MACE-MPA-0 (machine-learned potential) predicts that Zr<sub>3</sub>Nb<sub>3</sub>Au<sub>2</sub> in R32 has a bulk modulus K of 134 GPa. HSE06 gives YPt<sub>2</sub>B<sub>2</sub>C in I4/mmm a bulk modulus K of 219 GPa. SevenNet-l3i5 (machine-learned potential) predicts that Cs2CaClI3 in Immm has a bulk modulus K of 11 GPa. PET-OMat-S (machine-learned potential) gives NiMoO<sub>4</sub> in Cmcm a bulk modulus K of 65 GPa.